{"formula": "Al₃InAs₂Sb₂", "sg": "P3m1", "case": "(11-20)-oriented surface, film 10.6 angstroms in thickness", "xc": "optB88-vdW", "conduction band minimum below the vacuum level [eV]": 4.0}
{"formula": "Al₄GaAs₅", "sg": "I-4m2", "case": "(100)-oriented surface, film 6.0 angstroms in thickness", "xc": "HSE06", "calculated minimum direct band gap [eV]": 1.198}
{"formula": "VK₂Br₆", "case": "(111) slab, ca. 12 Å thick, in the ordered crystal's own setting, outermost K sites occupied by Ag", "xc": "HSE06", "largest single-site spin moment (m_max) [Bohr magnetons]": 1.061}
{"formula": "Hg₃CdMgS₅", "sg": "R3m", "xc": "PET-OMAD-S (machine-learned potential)", "atomic volume [A^3/atom]": 25}
{"formula": "VCoO₄", "sg": "C2/m", "xc": "HSE06", "shortest interatomic contact [Å]": 1.612}
{"formula": "Pt5In", "sg": "C2/m", "case": "(100) surface, 9.2 Å film", "xc": "PBEsol", "DOS within ~0.2 eV of EF [states/eV per atom]": 1.128}
{"formula": "ZnTl₂SiTe₄", "sg": "I-42m", "case": "(100)-oriented surface, film 12.5 angstroms in thickness", "xc": "r2SCAN", "surface energy per unit area [J/m2]": 0.2}
{"formula": "CaMgAl4", "sg": "F-43m", "case": "Cd substituting for Al, 6.25% Cd", "xc": "r2SCAN+rVV10", "DOS within ~0.4 eV of EF [states/eV per atom]": 0.480}
{"formula": "Co₃Ti", "sg": "C2/m", "case": "Hf_Ti (site 1 of 2), on 1 of 9 sublattice sites", "xc": "PET-OMat-S (machine-learned potential)", "substitutional energy [eV]": 0.3}
{"formula": "V4W5", "sg": "C2/m", "case": "(001) surface, 19.5 Å film", "xc": "HSE06", "remark": "doubtful: it includes the strain energy of another functional's geometry", "surface energy per unit area [J/m2]": 3.9}
{"formula": "Cr₂SbTe₆", "sg": "P-31m", "case": "(11-20)-oriented surface, film 7.0 angstroms in thickness", "xc": "r2SCAN", "remark": "not the ground state; doubtful", "WF [eV]": 5.3}
{"formula": "Hf₂S", "sg": "P-3m1", "measured": "Hf2S (P63/mmc): density = 11 g/cm³ (x-ray)", "xc": "r2SCAN", "unit-cell edge length a [Å]": 3.429, "c [Å]": 5.689, "density [g cm⁻³]": 11.15, "average nearest-neighbor distance [Å]": 2.593, "average distance from Hf to its 3 nearest neighbors [Å]": 2.593}